According to DFT-r2SCAN, a (010)-oriented surface of La4Pt2Bi intermetallic (#63) (terminated by La over Bi) has a work function of 3.18 eV. At the DFT-r2SCAN level, a (0001)-oriented surface of Zr5Al3 intermetallic (#193) (terminated by 2 Zr over Zr3Al3) shows a work function of 3.15 eV. As measured, Zr5Al3 (phase not stated) has a work function of 3 eV (1550 K, approximate).